First-principles data

* amorphous InGaZnO<sub>4</sub>, O atom (bonded to 1 In and 2 Zn; 3.53 Å from the defect) at interstitial H (charge +1; as a hydroxyl; nearest metals Ga at 2.5 Å, Zn at 2.5 Å, Zn at 2.5 Å, Zn at 2.6 Å and Ga at 3.0 Å): HSE06 on r2SCAN geometries (remark: such values missed their lab check; a learned potential made the glass) quadrupole coupling C_Q of ¹⁷O 3.48 MHz